aqueous [Ce(C5H7O2)2(H2O)4]⁺, square antiprismatic, doublet, ligand bound by 4 carbonyl O; ligand, in any protonation state: acetylacetonate | ωB97M-V/SMD//B3LYP-D4 with no outer waters | intrinsic atomic orbital charge on Ce 1.38 e | mean intrinsic atomic orbital charge per acetylacetonate ligand -0.48 e | mean intrinsic atomic orbital charge per water ligand 0.14 e | intrinsic atomic orbital charge on the most positive H 0.426 e | spin population on Ce 1.01